DFT results

Crystal; Space group; Theory; Result
Bi₂O₃ (bismuth trioxide); P4₂/nmc, No. 137; r2SCAN; "average net Bader charge per Bi atom 1.88 e; average net Bader charge per O atom -1.25 e"
Ra₂CmMoO₆; I4/mmm, No. 139; r²SCAN+U; "average net Bader charge per Ra atom 1.62 e; Bader partial charge averaged over Cm sites 2.06 e; average net Bader charge per Mo atom 2.64 e; average net Bader charge per O atom -1.32 e"
SrB₂S₄; P2₁/c, No. 14; r2SCAN; "average net Bader charge per Sr atom 1.59 e; average net Bader charge per B atom 1.65 e; average net Bader charge per S atom -1.22 e"
TlAgThCl₆; P3̄1c, No. 163; r²SCAN+rVV10; "average net Bader charge per Tl atom 0.79 e; average net Bader charge per Ag atom 0.63 e; average net Bader charge per Th atom 2.63 e; average net Bader charge per Cl atom -0.67 e"
Ir₅InGa₄; P4/mmm, No. 123; r2SCAN; "average net Bader charge per Ir atom -0.89 e; average net Bader charge per In atom 0.84 e; average net Bader charge per Ga atom 0.90 e"
Y₃CuSiSe₇; P6₃, No. 173; r2SCAN; "average net Bader charge per Y atom 1.98 e; average net Bader charge per Cu atom 0.27 e; average net Bader charge per Si atom 2.24 e; average net Bader charge per Se atom -1.21 e"
Ta₂S₈At; I422, No. 97; r²SCAN+rVV10; "average net Bader charge per Ta atom 1.96 e; average net Bader charge per S atom -0.46 e; average net Bader charge per At atom -0.19 e"
Ti2NbAl5; I4/mmm; r2SCAN; "average net Bader charge per Ti atom 0.74 e; average net Bader charge per Nb atom -0.43 e; average net Bader charge per Al atom -0.21 e"
Na₂Mn(SO₄)₂; C2/c, No. 15; r²SCAN+U; "average net Bader charge per Na atom 0.91 e; average net Bader charge per Mn atom 1.65 e; average net Bader charge per S atom 4.08 e; average net Bader charge per O atom -1.45 e"
BaCeTcN₄; P2₁/m, No. 11; r2SCAN; "average net Bader charge per Ba atom 1.52 e; average net Bader charge per Ce atom 1.95 e; average net Bader charge per Tc atom 1.87 e; average net Bader charge per N atom -1.34 e"
YPd₂Bi; Pmmn, No. 59; r2SCAN; "average net Bader charge per Y atom 1.71 e; average net Bader charge per Pd atom -0.75 e; average net Bader charge per Bi atom -0.22 e"
FePd₃Pt₄; C2/m, No. 12; r2SCAN; "average net Bader charge per Fe atom 0.89 e; average net Bader charge per Pd atom 0.02 e; average net Bader charge per Pt atom -0.23 e"
Co4ZnGe6; I-42m; r2SCAN; "average net Bader charge per Co atom -0.33 e; average net Bader charge per Zn atom 0.49 e; average net Bader charge per Ge atom 0.14 e"
Pb₄ZrSb₃O₁₃; R3m, No. 160; r2SCAN; "average net Bader charge per Pb atom 1.30 e; average net Bader charge per Zr atom 2.69 e; average net Bader charge per Sb atom 3.03 e; average net Bader charge per O atom -1.31 e"
Ba₄Ru₃PoO₁₂; C2/m, No. 12; r2SCAN; "average net Bader charge per Ba atom 1.62 e; average net Bader charge per Ru atom 1.73 e; average net Bader charge per Po atom 2.48 e; average net Bader charge per O atom -1.18 e"
FeNiPt₂; P4/mmm, No. 123; r2SCAN; "average net Bader charge per Fe atom 0.93 e; average net Bader charge per Ni atom 0.31 e; average net Bader charge per Pt atom -0.62 e"